Calculated properties

According to r2SCAN, near-interface oxygen vacancy in a-SiO₂/a-InGaZnO₄, structural model 2 (at a depth of 4.2 Å in amorphous InGaZnO₄ from interface 1, 3-fold coordinated by Ga) (remark: one site in one model; one charge is only metastable; the glass itself may hold the carrier; includes a wider rearrangement of the stack; not converged with the cell's size; a lower structure may be missing; the same calculation in HSE06 missed its lab check) has a (+2/+1) charge transition level above the a-InGaZnO₄ VBM of 2.40 eV and a (+2/0) charge transition level above the a-InGaZnO₄ VBM of 1.83 eV.
At the HISS level, Cu on Ga's site with added H near the interface of amorphous Al2O3 on amorphous InGaZnO4 (1.9 Å into the amorphous InGaZnO4 from interface 1) (remark: one site in one model; a metastable level in HSE06; includes a wider rearrangement of the stack; its depth differs with its charge; the same calculation in HSE06 missed its lab check) shows a (+3/+2) charge transition level above the a-InGaZnO₄ VBM of 1.33 eV and a (+2/+1) charge transition level above the a-InGaZnO₄ VBM of 1.71 eV.
At the HSE06 level, oxygen interstitial near the heterointerface of an amorphous HfO₂ film on amorphous InGaZnO₄ (1.4 Å inside a-InGaZnO₄ from interface 1, coordinated by 1 O (q = +2) or by 1 Ga and 3 Zn (q = -2)) (remark: one site in one model; a metastable level; the glass itself may hold the carrier; includes a wider rearrangement of the stack; the defect moves or rebonds away from this site; not converged with the cell's size; this method missed its lab check) shows a (+2/+1) charge transition level above the a-InGaZnO₄ VBM of 1.86 eV, a (+2/+1) charge transition level below the CBM of amorphous InGaZnO₄ of 0.76 eV, a (+2/+1) charge transition level above the a-HfO₂ VBM of 1.60 eV and a (+2/+1) charge transition level below the CBM of amorphous HfO₂ of 3.95 eV.